Simulation summary

1. amorphous SiO2 with 4.1 OH per nm², butanoic acid adsorbed, 1.45 nm² cell: transition-state theory on ωB97M-V//r2SCAN+rVV10 (remark: not checked against measurements; one patch of a glass that a learned potential made; the slab has a lower form) Arrhenius activation energy of molecular desorption (250 °C) 1.21 eV, log10 of the rate constant of molecular desorption in s⁻¹ (150 °C) 4.1, log10 of the rate constant of molecular desorption in s⁻¹ (250 °C) 6.9, log10 of the rate constant of molecular desorption in s⁻¹ (350 °C) 8.8, log10 of the rate constant of molecular desorption in s⁻¹ (450 °C) 10.1